a single Ti adatom on Cu(110) by transition-state theory on RPBE with r²SCAN+rVV10's prefactor (remark: the same calculation in r2SCAN+rVV10 missed its lab check on barriers; the adatom is metastable, as it's lower once it enters or rearranges the surface; the prefactor is assumed, and may be tenfold off) => rate per path of exchange with a surface atom (25 °C) 2.2e+09 s⁻¹, rate per path of exchange with a surface atom (100 °C) 9.1e+09 s⁻¹, rate per path of exchange with a surface atom (250 °C) 4.6e+10 s⁻¹, rate per path of exchange with a surface atom (400 °C) 1.1e+11 s⁻¹